First-principles data

Formula  Symmetry  Functional  Result
Mg6Tl3InGa6  C2, no. 5  PBEsol  avg. distance from In to its 12 NNs 3.194 angstrom; avg. distance from Tl to its 12 NNs 3.202 angstrom
Co2InAg3Cu4  Amm2, no. 38  PBEsol  avg. distance from In to its 12 NNs 2.829 angstrom